Calculated properties

crystal, case, functional, remark, outward E_kin of AlFO after escape (estimate for 20.1 eV recoil) [eV], outward E_kin of AlFO after escape (estimate for 21.21 eV recoil) [eV], outward E_kin of AlFO after escape (estimate for 23.54 eV recoil) [eV]
rearranged form of amorphous Al2O3 with F, "recoil ejection of AlF from the surface, kick along the outward normal to the group AlF as a whole with ligands that it shared with its neighbours, which has 3 Al-O and 1 F-Al bonds to the surface and whose Al lies 2.74 Å below the highest atom, 1.11 nm² cell at 0 K", r2SCAN molecular dynamics, not checked against measurements; a learned potential made the glass, 0.19, 1.69, 4.28